Computed values

## Ni₄Zn₃Ge (space group I4/mmm)
r2SCAN results
rigidity modulus: 44 GPa
Young's modulus: 121 GPa